| Formula | Symmetry | Theory | Remark | Formation energy [eV per atom] |
|---|---|---|---|---|
| MgGeSbAsO8 | Cm | PBEsol | - | -1.6 |
| SnSi4C3Ge2 | Cm | LDA | doubtful: it includes the strain energy of another functional's geometry | 0.3 |
| YSc3Ag4 | P4/mmm | SevenNet-0 (machine-learned potential) | - | -0.3 |
| ScZnGaIn | Pmmm | HSE06 | doubtful: it includes the strain energy of another functional's geometry | -0.4 |
| CaGaN | P4/mmm | PET-MAD-S 1.6 (machine-learned potential) | - | -0.6 |
| Hf2Ta2C3 | I4/mmm | HSE06 | doubtful: it includes the strain energy of another functional's geometry | -0.7 |
| MgMoRh2 | P4/mmm | PET-OMAD-S (machine-learned potential) | - | -0.3 |
| Zr2V2CN3 | Cmmm | HSE06 | - | -1.2 |
| AgBi3O6 | P2/m | LAK | doubtful: it includes the strain energy of another functional's geometry | -1.0 |
| RuAs4 | P-1 | LDA | doubtful: it includes the strain energy of another functional's geometry | -0.2 |
| Sc6Zn2CO | Fm-3m | AM05 | - | -1.0 |
| K2Ag4BiAs | Pmm2 | HSE06 | - | -0.2 |
| ordered Mg0.5Cd0.5S | I4_1/amd | vdW-DF2 | - | -1.1 |
| YSc2InN4 | Pmmm | LDA | doubtful: it includes the strain energy of another functional's geometry | -1.6 |
| LaScS2 | R-3m | r²SCAN | - | -2.3 |
| SrAgGa2Sn | Imm2 | SevenNet-l3i5 (machine-learned potential) | - | -0.4 |
| MnNi7 | Fm-3m | HSE06 | - | -0.1 |
| Pt3SSe5 | R3 | r2SCAN+D3(BJ) | - | -0.5 |
| ordered Ti0.5Hf0.5B | Amm2 | PBEsol | - | -0.8 |
| YTaN2O | Fmm2 | LDA | - | -2.3 |
| TaMo | C2/m | PBEsol | - | -0.2 |
| TaAu | Cmme | r²SCAN | - | -0.1 |
| InAuCu2Sn8 | I4/mmm | LDA | doubtful: it includes the strain energy of another functional's geometry | 0.0 |
| ordered In0.8Ga0.2N | C2/m | PBEsol | - | 0.1 |
| NaSbO2 | C2/c | PBEsol | - | -1.6 |
| Ta4Mo | R-3m | HSE06 | - | -0.1 |
| Nb2W2CN3 | P3m1 | LDA | doubtful: it includes the strain energy of another functional's geometry | -0.9 |
| Ta3IrGa5 | P-62m | PBEsol | - | -0.2 |
| Al4Ga2SbAs5 | R3 | HSE06 | - | -0.5 |
| NbAl5 | Amm2 | PET-OMAD-S (machine-learned potential) | - | -0.1 |
| In3Au6BiSb2 | P1 | optB88-vdW | doubtful: it includes the strain energy of another functional's geometry | 0.0 |
| Au2ZnGeS4 | I-42m | HSE06 | - | -0.3 |